Calculated properties

Rb2CuAuO4 (space group Amm2)
functional: WC
energy of mixing from RbCuO2 and RbAuO2 in the Cmcm structure: 11.11 meV/atom